Computed values

DFT-r2SCAN run on LaPr2SmO4Se3 [Amm2] finished: b-axis hole effective mass = 0.44 m0, hole effective mass along a = 1.2 m0, c-axis hole mass mh,c = 3.3 m0
DFT-r2SCAN run on W2Ni3Si [P63/mmc] (remark: metallic, and in good metals electrons carry most of the heat) finished: Pugh's ratio B/G = 1.80, longitudinal wave velocity = 6.17 km/s, vt = 3.49 km/s, mean sound speed = 3.88 km/s, T_Debye = 504 K, κ_min = 1.4 W/m-K
r2SCAN shifted to the HSE06 gap run on SnIrTe [P21/c] finished: refractive index extrapolated to infinite wavelength = 4.22, high-frequency dielectric constant = 17.8, index of refraction at 589 nm = 4.69, double refraction at long wavelengths = 0.320, birefringence at 589 nm = 0.503, absorption threshold for vertical transitions at α = 1 μm⁻¹ = 1.26 eV
DFT-r2SCAN run on CsKIrF6 [P312], iridium-193 Mössbauer spectra finished: isomer shift at Ir nuclei with respect to a metallic Ir absorber = -1.68 mm/s